Computed values

alpha-quartz silicon dioxide, defect pair of a Ge atom occupying a Si lattice site and a native O interstitial, charge 0, atom: O with 1 O at 1.48 Å and 1 Si at 1.66 Å, part of the defect by HSE06 ΔSCF on r²SCAN geometries (remark: such values missed their lab check) => core-level O 1s binding-energy shift (relative to the perfect crystal) 1.00 eV
amorphous oxide with a metal composition of In:Ga:Zn = 3:1:2, O atom (bonded to 1 In, 1 Ga and 1 Zn at 1.85 to 2.19 Å), pristine, quenched model 7 by HSE06 on r²SCAN geometries (remark: such values missed their lab check; a learned potential made the glass) => quadrupole coupling C_Q of ¹⁷O 4.65 MHz
gaseous HfCl4(PH3), name: tetrachloro(phosphine)hafnium by ωB97M-V without VV10//ωB97X-D3(BJ) => dipole moment 4.53 D
Si0.5Ge0.5(100) (2×1) reconstruction with one Cl on each atom of the dimers, etch step (*Ge)(*Si)SiCl2 + H(g) → (*Ge)SiHCl2 + *Si• (H• breaking the Si-Si back bond; once the site has reacted with 1 Cl2), lateral cell area of 1.22 nm² by r²SCAN+rVV10 (remark: includes the strain of a crowded layer; one random arrangement of the alloy; other bonds change too) => zero-point correction to the reaction energy (from the separated reactants to the product) 0.21 eV